Calculated properties

Formula; Case; Theory; Remark; Solute binding energy at the most stable site relative to an interstitial site in bulk Si, negative if bound [eV]
interstitial Cu at the Σ5 (001) twist grain boundary in diamond-cubic Si; charge +1, one solute atom per 1.48 nm²; DFT (r2SCAN); "not checked against measurements; no finite-size charge correction"; -0.62